r2SCAN+D3(BJ)-ATM+SOC gives a substitutional Sr impurity at the La site in La2BiS (lanthanum bismuth sulfide) (R-3m, rhombohedral) (site fraction 1/14) (remark: doubtful: it includes the strain energy of another functional's geometry) a ΔE_sub of 0.25 eV. r2SCAN+rVV10 predicts that a substitutional Fe impurity at the Rh site (next to 12 Rh) in intermetallic TaRh7 (Fm-3m, cubic) (site fraction 1/28) (remark: doubtful: it includes the strain energy of another functional's geometry) has a ΔE_sub of -0.23 eV.